First-principles data

| Compound | Symmetry | System | Method | Remark | Result |
|---|---|---|---|---|---|
| wurtzite aluminum nitride | P6_3mc | complex of a substitutional carbon impurity at the nitrogen site and a nitrogen monovacancy (C_N–V_N), charge +3, spin 1/2, about Cs symmetry, nucleus: N with 4 Al at 1.81 to 1.92 Å, 3.05 Å from the atom with the most spin, mean of 2 alike | PBEsol on HSE06 geometries | - | ¹⁴N isotropic hyperfine coupling constant 0.43 MHz; nitrogen-14 anisotropic hyperfine parameter (A∥ − a)/2 1.00 MHz; ¹⁴N quadrupole coupling constant e²qQ/h -0.38 MHz; net unpaired spin inside the atomic Voronoi polyhedron 0.016 electrons |
| h-boron nitride | P6_3/mmc | complex of a boron monovacancy and hydrogen in an interstitial position (V_B–H_i), at the measured lattice, charge -1, spin 1/2, about C2v symmetry, nucleus: N with 3 B at 1.44 to 1.48 Å, 2.46 Å from the atom with the most spin, mean of 2 alike | HSE06 | - | ¹⁴N isotropic hyperfine coupling constant 8.06 MHz; nitrogen-14 anisotropic hyperfine parameter (A∥ − a)/2 1.45 MHz; ¹⁴N quadrupole coupling constant e²qQ/h -0.15 MHz; quadrupole asymmetry parameter 0.52; net unpaired spin inside the atomic Voronoi polyhedron 0.022 electrons; l = 0 projected spin population in the atom's PAW sphere 0.003 electrons |
| magnesia | Fm-3m | substitutional nitrogen impurity at the oxygen site (N_O), charge +2, spin 1/2, about C2v symmetry, nucleus: N with 1 O at 1.46 Å and 4 Mg at 1.98 to 2.33 Å, part of the defect and with the most spin | r2SCAN on HSE06 geometries | this charge is never the stable one; in a test radical the isotropic part was over 25% off the all-electron value | ¹⁴N isotropic hyperfine coupling constant 46.2 MHz; nitrogen-14 anisotropic hyperfine parameter (A∥ − a)/2 37.9 MHz |
| sinoite (disilicon dinitride oxide) | - | substitutional iron impurity at the silicon site (Fe_Si), charge -2, spin 2, about C1 symmetry, nucleus: N with 2 Si at 1.64 Å and 1 Fe at 1.98 Å, 1.98 Å from the atom with the most spin, mean of 2 alike | DD-PBE0 on HSE06 geometries | - | ¹⁴N isotropic hyperfine coupling constant 2.54 MHz; nitrogen-14 anisotropic hyperfine parameter (A∥ − a)/2 0.54 MHz; ¹⁴N quadrupole coupling constant e²qQ/h 1.26 MHz; net unpaired spin inside the atomic Voronoi polyhedron 0.057 electrons |
| wurtzite gallium(III) nitride | - | cobalt in an interstitial position (Co_i), charge +2, spin 3/2, about C3v symmetry, nucleus: N with 4 Ga at 2.00 to 2.09 Å and 1 Co at 2.04 Å, 2.04 Å from the atom with the most spin, mean of 3 alike | PBEsol on HSE06 geometries | - | ¹⁴N isotropic hyperfine coupling constant 6.59 MHz; nitrogen-14 anisotropic hyperfine parameter (A∥ − a)/2 1.03 MHz; net unpaired spin inside the atomic Voronoi polyhedron 0.117 electrons |
| β-Si3N4 | P63/m | interstitial C, charge +3, spin 1/2, about Cs symmetry, nucleus: N with 1 C at 1.43 Å and 3 Si at 1.86 to 1.89 Å, 1.43 Å from the atom with the most spin, mean of 2 alike | r2SCAN on HSE06 geometries | in a test radical the isotropic part was over 25% off the all-electron value | ¹⁴N isotropic hyperfine coupling constant 9.90 MHz; nitrogen-14 anisotropic hyperfine parameter (A∥ − a)/2 3.36 MHz |
| alpha-quartz SiO2 | P3221 | C on Si's site next to N on O's site, charge 0, spin 1/2, about C1 symmetry, nucleus: N with 1 C at 1.43 Å and 1 Si at 1.74 Å, part of the defect and with the most spin | DD-PBE0 on HSE06 geometries | - | ¹⁴N isotropic hyperfine coupling constant 37.2 MHz; nitrogen-14 anisotropic hyperfine parameter (A∥ − a)/2 42.3 MHz; ¹⁴N quadrupole coupling constant e²qQ/h -5.85 MHz; net unpaired spin inside the atomic Voronoi polyhedron 0.887 electrons |
| zircon-type hafnium orthosilicate | - | complex of a substitutional nitrogen impurity at the oxygen site and an oxygen monovacancy (N_O–V_O), charge +2, spin 1/2, about Cs symmetry, nucleus: N with 1 Si at 1.77 Å and 2 Hf at 2.20 to 2.26 Å, part of the defect and with the most spin | HSE06 | - | ¹⁴N isotropic hyperfine coupling constant 26.0 MHz; nitrogen-14 anisotropic hyperfine parameter (A∥ − a)/2 39.4 MHz; ¹⁴N quadrupole coupling constant e²qQ/h 5.29 MHz; quadrupole asymmetry parameter 0.42; net unpaired spin inside the atomic Voronoi polyhedron 0.870 electrons; l = 0 projected spin population in the atom's PAW sphere 0.020 electrons |
| alpha-aluminium oxide | R-3c | complex of a substitutional nitrogen impurity at the oxygen site and a substitutional nitrogen impurity at the oxygen site (N_O–N_O), charge +1, spin 1/2, about C1 symmetry, nucleus: N with 1 N at 1.42 Å and 3 Al at 1.86 to 2.01 Å, part of the defect, 1.42 Å from the atom with the most spin | PBEsol on HSE06 geometries | - | ¹⁴N isotropic hyperfine coupling constant 2.08 MHz; nitrogen-14 anisotropic hyperfine parameter (A∥ − a)/2 13.9 MHz; net unpaired spin inside the atomic Voronoi polyhedron 0.259 electrons |
| silicon-I | - | complex of a germanium substitutional and nitrogen in an interstitial position (Ge_Si–N_i), charge 0, spin 1/2, about Cs symmetry, nucleus: N with 3 Si at 1.73 to 1.77 Å, part of the defect, 1.73 Å from the atom with the most spin | PBEsol on HSE06 geometries | rough, as it's sensitive to the k-mesh | ¹⁴N isotropic hyperfine coupling constant 3.35 MHz; nitrogen-14 anisotropic hyperfine parameter (A∥ − a)/2 0.59 MHz |
| monoclinic HfO2 | P21/c | N on O's site next to N on O's site, charge +3, spin 1/2, on the O site with 3 Hf at a mean 2.08 Å and the O site with 3 Hf at a mean 2.08 Å, about C1 symmetry, nucleus: N with 1 N at 1.18 Å and 3 Hf at 2.33 to 2.84 Å, part of the defect and with the most spin, mean of 2 alike | PBEsol on HSE06 geometries | - | ¹⁴N isotropic hyperfine coupling constant 2.48 MHz; nitrogen-14 anisotropic hyperfine parameter (A∥ − a)/2 19.2 MHz; ¹⁴N quadrupole coupling constant e²qQ/h 3.56 MHz; net unpaired spin inside the atomic Voronoi polyhedron 0.366 electrons |
| 4H-silicon carbide | P6_3mc | complex of a substitutional nitrogen impurity at the carbon site and a silicon monovacancy (N_C–V_Si), 4H polytype, charge -2, spin 1/2, on the hexagonal site of C and the quasi-cubic site of Si, about C1 symmetry, nucleus: N with 3 Si at 1.76 to 1.77 Å, part of the defect, 3.49 Å from the atom with the most spin | PBEsol on HSE06 geometries | - | ¹⁴N isotropic hyperfine coupling constant 0.08 MHz; nitrogen-14 anisotropic hyperfine parameter (A∥ − a)/2 0.35 MHz; ¹⁴N quadrupole coupling constant e²qQ/h -2.58 MHz; net unpaired spin inside the atomic Voronoi polyhedron 0.006 electrons |
| cubic Y2O3 | Ia-3 | N on O's site, charge +2, spin 1/2, about C1 symmetry, nucleus: N with 1 O at 1.38 Å and 3 Y at 2.30 to 2.58 Å, part of the defect and with the most spin | HSE06 | - | ¹⁴N isotropic hyperfine coupling constant 21.0 MHz; nitrogen-14 anisotropic hyperfine parameter (A∥ − a)/2 34.5 MHz; ¹⁴N quadrupole coupling constant e²qQ/h -7.55 MHz; quadrupole asymmetry parameter 0.42; net unpaired spin inside the atomic Voronoi polyhedron 0.703 electrons; l = 0 projected spin population in the atom's PAW sphere 0.016 electrons |
| zinc-blende GaAs | F-43m | N on As's site next to a vacancy of Ga, charge -2, spin 1/2, about C1 symmetry, nucleus: N with 3 Ga at 1.92 Å, part of the defect, 4.27 Å from the atom with the most spin | HSE06 | - | ¹⁴N isotropic hyperfine coupling constant -0.02 MHz; nitrogen-14 anisotropic hyperfine parameter (A∥ − a)/2 0.13 MHz; ¹⁴N quadrupole coupling constant e²qQ/h -3.64 MHz; quadrupole asymmetry parameter 0.04; net unpaired spin inside the atomic Voronoi polyhedron 0.003 electrons; PAW-sphere p spin population of the atom 0.002 electrons |